{"compound": "hafnon (HfSiO4)", "system": "silicon–silicon defect pair (Si_Hf–Si_Hf), charge +2, spin 1, about C1 symmetry, nucleus: O with 1 Si at 1.70 Å and 1 Hf at 2.36 Å, with the most spin", "method": "DFT-HSE06", "principal ¹⁷O hyperfine value (smallest in size) [MHz]": 44.2, "principal ¹⁷O hyperfine value (middle in size) [MHz]": 46.6, "principal ¹⁷O hyperfine value (largest in size) [MHz]": -151, "core-polarization part of the isotropic ¹⁷O hyperfine coupling [MHz]": 55.5}
{"compound": "β-Ga2O3", "space_group": "C2/m", "system": "iron–lithium defect pair (Fe_Ga–Li_Ga), charge 0, spin 5/2, on the Ga site with 4 O at a mean 1.84 Å and the Ga site with 6 O at a mean 2.00 Å, about C1 symmetry, nucleus: O with 1 Li at 2.00 Å and 2 Ga at 2.01 to 2.02 Å, 4.3 Å from the atom with the most spin", "method": "DFT-HSE06", "principal ¹⁷O hyperfine value (smallest in size) [MHz]": 17.1, "principal ¹⁷O hyperfine value (middle in size) [MHz]": 17.6, "principal ¹⁷O hyperfine value (largest in size) [MHz]": -63.7, "core-polarization part of the isotropic ¹⁷O hyperfine coupling [MHz]": 23.0}
{"compound": "rocksalt MgO", "system": "boron–nitrogen defect pair (B_Mg–N_O), charge -1, spin 1/2, about Cs symmetry, nucleus: O with 6 Mg at 2.02 to 2.12 Å, 4.02 Å from the atom with the most spin", "method": "DFT-HSE06", "remark": "this charge is never the stable one", "principal ¹⁷O hyperfine value (smallest in size) [MHz]": -6.87, "principal ¹⁷O hyperfine value (middle in size) [MHz]": -6.93, "principal ¹⁷O hyperfine value (largest in size) [MHz]": -8.53, "core-polarization part of the isotropic ¹⁷O hyperfine coupling [MHz]": 0.24}
{"compound": "monoclinic HfO2", "space_group": "P21/c", "system": "niobium–sulfur defect pair (Nb_Hf–S_O), charge 0, spin 1/2, on the O site with 3 Hf at a mean 2.08 Å, about C1 symmetry, nucleus: O with 2 Hf at 2.07 to 2.08 Å and 1 Nb at 2.09 Å, 2.09 Å from the atom with the most spin", "method": "DFT-HSE06", "principal ¹⁷O hyperfine value (smallest in size) [MHz]": -5.97, "principal ¹⁷O hyperfine value (middle in size) [MHz]": 6.05, "principal ¹⁷O hyperfine value (largest in size) [MHz]": 7.40, "core-polarization part of the isotropic ¹⁷O hyperfine coupling [MHz]": 1.76}
{"compound": "wurtzite ZnO", "space_group": "P63mc", "system": "copper–gallium defect pair (Cu_Zn–Ga_Zn), charge +1, spin 1/2, about C1 symmetry, nucleus: O with 1 Ga at 1.84 Å, 2 Zn at 2.01 Å and 1 Cu at 2.20 Å, 2.2 Å from the atom with the most spin", "method": "DFT-HSE06", "principal ¹⁷O hyperfine value (smallest in size) [MHz]": 1.08, "principal ¹⁷O hyperfine value (middle in size) [MHz]": 1.78, "principal ¹⁷O hyperfine value (largest in size) [MHz]": 3.10, "core-polarization part of the isotropic ¹⁷O hyperfine coupling [MHz]": 0.16}
{"compound": "wurtzite GaN", "space_group": "P63mc", "system": "Mn on Ga's site next to O on N's site, charge 0, spin 5/2, about Cs symmetry, nucleus: O with 3 Ga at 1.97 to 1.98 Å and 1 Mn at 2.16 Å, part of the defect, 2.16 Å from the atom with the most spin", "method": "DFT-HSE06", "principal ¹⁷O hyperfine value (smallest in size) [MHz]": -6.23, "principal ¹⁷O hyperfine value (middle in size) [MHz]": -6.44, "principal ¹⁷O hyperfine value (largest in size) [MHz]": -8.94, "core-polarization part of the isotropic ¹⁷O hyperfine coupling [MHz]": 0.92}
{"compound": "monoclinic ZrO2", "system": "niobium–hydrogen defect pair (Nb_Zr–H_i), charge +1, spin 1/2, about C1 symmetry, nucleus: O with 1 Nb at 2.08 Å and 3 Zr at 2.17 to 2.27 Å, 2.08 Å from the atom with the most spin", "method": "DFT-HSE06", "principal ¹⁷O hyperfine value (smallest in size) [MHz]": 5.18, "principal ¹⁷O hyperfine value (middle in size) [MHz]": 6.77, "principal ¹⁷O hyperfine value (largest in size) [MHz]": -13.9, "core-polarization part of the isotropic ¹⁷O hyperfine coupling [MHz]": 3.59}
{"compound": "quartz (SiO2)", "space_group": "P3221", "system": "sulfur–sodium defect pair (S_O–Na_i), charge 0, spin 1/2, about C1 symmetry, nucleus: O with 2 Si at 1.61 Å, 3.63 Å from the atom with the most spin", "method": "DFT-HSE06", "principal ¹⁷O hyperfine value (smallest in size) [MHz]": -6.67, "principal ¹⁷O hyperfine value (middle in size) [MHz]": -6.70, "principal ¹⁷O hyperfine value (largest in size) [MHz]": -10.5, "core-polarization part of the isotropic ¹⁷O hyperfine coupling [MHz]": 0.68}
{"compound": "θ-Al2O3", "system": "fluorine–fluorine defect pair (F_O–F_O), charge -1, spin 1/2, on the O site with 3 Al at a mean 1.83 Å and the O site with 3 Al at a mean 1.79 Å, about C1 symmetry, nucleus: O with 4 Al at 1.79 to 2.04 Å, 3.08 Å from the atom with the most spin", "method": "DFT-HSE06", "principal ¹⁷O hyperfine value (smallest in size) [MHz]": -50.4, "principal ¹⁷O hyperfine value (middle in size) [MHz]": -50.6, "principal ¹⁷O hyperfine value (largest in size) [MHz]": -66.7, "core-polarization part of the isotropic ¹⁷O hyperfine coupling [MHz]": 3.40}
{"compound": "rutile TiO2", "space_group": "P42/mnm", "system": "ruthenium-on-titanium substitution (Ru_Ti), charge +2, spin 1, about C2 symmetry, nucleus: O with 1 Ru at 1.93 Å and 2 Ti at 1.98 to 2.03 Å, 1.93 Å from the atom with the most spin, mean of 2 alike", "method": "DFT-HSE06", "principal ¹⁷O hyperfine value (smallest in size) [MHz]": -4.76, "principal ¹⁷O hyperfine value (middle in size) [MHz]": 7.79, "principal ¹⁷O hyperfine value (largest in size) [MHz]": -20.3, "core-polarization part of the isotropic ¹⁷O hyperfine coupling [MHz]": 10.1}
{"compound": "rutile GeO2", "system": "zinc-on-germanium substitution (Zn_Ge), charge +1, spin 3/2, about C2h symmetry, nucleus: O with 3 Ge at 1.88 to 1.90 Å, 4.8 Å from the atom with the most spin, mean of 2 alike", "method": "DFT-HSE06", "principal ¹⁷O hyperfine value (smallest in size) [MHz]": 0.84, "principal ¹⁷O hyperfine value (middle in size) [MHz]": 0.96, "principal ¹⁷O hyperfine value (largest in size) [MHz]": -4.39, "core-polarization part of the isotropic ¹⁷O hyperfine coupling [MHz]": 1.45}
{"compound": "ordered Hf0.5Zr0.5O2", "space_group": "Pc", "system": "magnesium–tungsten defect pair (Mg_Hf–W_Hf), polar orthorhombic phase, Hf and Zr in alternate (001) planes, charge +1, spin 1/2, about C1 symmetry, nucleus: O with 2 Zr at 2.04 to 2.12 Å and 1 Hf at 2.16 Å, 2.8 Å from the atom with the most spin", "method": "DFT-HSE06", "principal ¹⁷O hyperfine value (smallest in size) [MHz]": -0.91, "principal ¹⁷O hyperfine value (middle in size) [MHz]": -1.02, "principal ¹⁷O hyperfine value (largest in size) [MHz]": -14.1, "core-polarization part of the isotropic ¹⁷O hyperfine coupling [MHz]": 3.44}
{"compound": "Si2N2O", "space_group": "Cmc21", "system": "cobalt-on-silicon substitution (Co_Si), charge -2, spin 3/2, about C1 symmetry, nucleus: O with 1 Si at 1.56 Å and 1 Co at 1.87 Å, 1.87 Å from the atom with the most spin", "method": "DFT-HSE06", "principal ¹⁷O hyperfine value (smallest in size) [MHz]": -12.2, "principal ¹⁷O hyperfine value (middle in size) [MHz]": -12.9, "principal ¹⁷O hyperfine value (largest in size) [MHz]": -18.5, "core-polarization part of the isotropic ¹⁷O hyperfine coupling [MHz]": 2.76}
{"compound": "rutile SnO2", "system": "mercury-on-tin substitution (Hg_Sn), charge 0, spin 1, about D2h symmetry, nucleus: O with 2 Sn at 2.04 Å and 1 Hg at 2.13 Å, 2.13 Å from the atom with the most spin, mean of 2 alike", "method": "DFT-HSE06", "principal ¹⁷O hyperfine value (smallest in size) [MHz]": -18.4, "principal ¹⁷O hyperfine value (middle in size) [MHz]": -19.2, "principal ¹⁷O hyperfine value (largest in size) [MHz]": -71.6, "core-polarization part of the isotropic ¹⁷O hyperfine coupling [MHz]": 14.6}
{"compound": "cubic Y2O3", "space_group": "Ia-3", "system": "nitrogen–nitrogen defect pair (N_O–N_O), charge +2, spin 1, about C2 symmetry, nucleus: O with 4 Y at 2.20 to 2.35 Å, 4.61 Å from the atom with the most spin, mean of 2 alike", "method": "DFT-HSE06", "principal ¹⁷O hyperfine value (smallest in size) [MHz]": -0.64, "principal ¹⁷O hyperfine value (middle in size) [MHz]": -0.72, "principal ¹⁷O hyperfine value (largest in size) [MHz]": -1.74, "core-polarization part of the isotropic ¹⁷O hyperfine coupling [MHz]": 0.27}